MnRhPd2 [P4/mmm] / r²SCAN / volume 14 Å³ per atom
Sr5In4Al [P4/mmm] / r²SCAN / shear modulus 19.6 GPa / Young's modulus 48.7 GPa / Poisson ratio 0.24 / density 4.67 g/cm³ / hydrostatic bulk modulus 31.2 GPa / universal anisotropy index 2.3
ScCoAl [P-62m] / r²SCAN / field gradient Vzz (Sc) -1.17 ×10²¹ V/m² / field gradient's asymmetry (Sc) 0.34 / quadrupole coupling size (Sc) 6.22 MHz / highest NQR line (Sc) 1.32 MHz / field gradient Vzz (Al) -0.85 ×10²¹ V/m² / field gradient's asymmetry (Al) 0.28
CaMgAmNbO6 [Pc] / r²SCAN / magnetisation 0.58 T
AgCu2TaS4 [P-42m] / r²SCAN / electron density of states mass 1.2 m_e / effective density of conduction states at 300 K 3.5e+19 per cm³ / distance to the next conduction band 0.59 eV / hole mass 0.98 m_e / hole density of states mass 1.8 m_e / effective density of valence states at 300 K 6.1e+19 per cm³
Nb3WTe6Se2 [Imm2] / HSE06 / calculated band gap 0.0 eV
Ti4Mo2Zn3C3 [C2/c] / r²SCAN / formation energy -0.5 eV per atom
C14H18N4O12Zn [P-1] / r2SCAN+rVV10 shifted to the HSE06 gap / refractive index at long wavelengths 1.69 / electronic permittivity 2.86 / refractive index at 589 nm 1.72 / birefringence at long wavelengths 0.324 / birefringence at 589 nm 0.352 / Abbe number 32
CsYP2Se7 [C2] / r2SCAN+rVV10 / energy above hull 37 meV/atom / cohesive energy 3.67 eV/atom / density 4.16 g/cm³
Cu3ZnV4O14 [P1] / r²SCAN / shear modulus 30.4 GPa / Young's modulus 80.0 GPa / Poisson ratio 0.32 / density 3.89 g/cm³ / hydrostatic bulk modulus 60.2 GPa / universal anisotropy index 2.2
V5Zn [Cmmm] / r²SCAN / states at the Fermi level per eV per atom of its element (V 3d) 0.82 / states at the Fermi level per eV per atom of its element (Zn 3d) 0.021
ZrSeCl [Pmmn] / r2SCAN+rVV10 / interband ε2 (3 eV) 4.8 / interband ε2 (5 eV) 4.2
CoIn6Bi2 [P-62m] / r2SCAN+rVV10 / resistivity times mean free path along worst axis 21.2 ×10⁻¹⁶ Ω m²
La5TeS4 [Immm] / r2SCAN+rVV10 / states at Fermi level with spin-orbit coupling 0.57 per eV per atom
K2GaI3 [Immm] / HSE06 / calculated least direct gap 3.57 eV / calculated band gap with spin-orbit coupling 3.42 eV / calculated least direct gap with spin-orbit coupling 3.50 eV
La5Au2 [C2/c] / r²SCAN / mean Bader charge (La) 0.86 e / mean Bader charge (Au) -2.16 e
Tl2MnSnI6 [R3] / r2SCAN+U+rVV10 / volume 40 Å³ per atom
Rb2TaPo3O12 [R-3m] / r²SCAN / absorption of a small sphere in water (400 to 700 nm) 11 μm²/μm³ / absorption of a small sphere in water (700 to 1350 nm) 6.3 μm²/μm³
Zr4Pt2O [I4/mmm] / r²SCAN / interband ε2 (0.5 eV) 35 / interband ε2 (0.75 eV) 28 / interband ε2 (1 eV) 44 / interband ε2 (1.25 eV) 34 / interband ε2 (1.5 eV) 27 / interband ε2 (2 eV) 18
MgPd2Ga2 [P4/mbm] / r²SCAN / colour CIELAB (L*) 82 / colour CIELAB (a*) -2 / colour CIELAB (b*) 7 / colour CIELAB (C*) 7
SmAuSn [P6_3mc] / r²SCAN / absorption of a small sphere in water (400 to 700 nm) 12 μm²/μm³ / absorption of a small sphere in water (700 to 1350 nm) 2.4 μm²/μm³
MgFe2Pd8 [C2/m] / r²SCAN / plasma frequency 3.84 eV / rms Fermi velocity 3.99 ×10⁵ m/s / resistivity times mean free path 17.9 ×10⁻¹⁶ Ω m² / lowest plasma frequency 3.50 eV / highest plasma frequency 4.32 eV / resistivity times mean free path along best axis 16.1 ×10⁻¹⁶ Ω m²
Li4Lu2O5 [Cmmm] / r2SCAN + spin-orbit coupling / valence spin splitting 0.00 meV / valence spin splitting coefficient α 0.00 eV Å / conduction spin splitting 0.00 meV / conduction spin splitting coefficient α 0.00 eV Å
NdBr3 [Cmcm] / r2SCAN+rVV10 / elastic constant (C11) 72.0 GPa / elastic constant (C12) 15.8 GPa / elastic constant (C13) 27.4 GPa / elastic constant (C22) 25.3 GPa / elastic constant (C23) 9.7 GPa / elastic constant (C33) 72.6 GPa
Au3In2Sn2 [C2/m] / r²SCAN / interband ε2 (3 eV) 8.6 / interband ε2 (5 eV) 3.3
Sr2MgZn6 [P-3m1] / r²SCAN / interband ε2 (0.5 eV) 120 / interband ε2 (0.75 eV) 80 / interband ε2 (1 eV) 48 / interband ε2 (1.25 eV) 29 / interband ε2 (1.5 eV) 21 / interband ε2 (2 eV) 12
Mg3PdAu2Ga3 [P-62m] / r²SCAN / nearest neighbours (Pd–Ga) 2.61 Å / nearest neighbours (Au–Ga) 2.70 Å / nearest neighbours (Mg–Pd) 2.81 Å
Sr2Ni4GeAs3 [P-4m2] / r²SCAN / formation energy -0.7 eV per atom
HfFe4Zn [F-43m] / r²SCAN / mean Bader basin volume (Hf) 13.8 Å³ / mean Bader basin volume (Fe) 13.4 Å³ / mean Bader basin volume (Zn) 14.1 Å³
Ag2Ga5Al4 [C2/m] / r²SCAN / unscreened plasma energy of free electrons 7.61 eV / least unscreened plasma energy over polarisations 6.22 eV / lowest plasmon 13.09 eV / plasmonic quality −ε1/ε2 at 633 nm 1.7 / sunlight absorbed by an opaque piece 13 % / daylight through a 10 nm film 10 %
CaY3In4 [R-3m] / r²SCAN / field gradient Vzz (Ca) 0.63 ×10²¹ V/m² / field gradient's asymmetry (Ca) 0.00 / quadrupole coupling size (Ca) 0.623 MHz / highest NQR line (Ca) 0.133 MHz
CrSnTaO6 [P-31c] / r2SCAN+U / hole mass (in the ab plane) 7.3 m_e / hole mass (along c) 3.8 m_e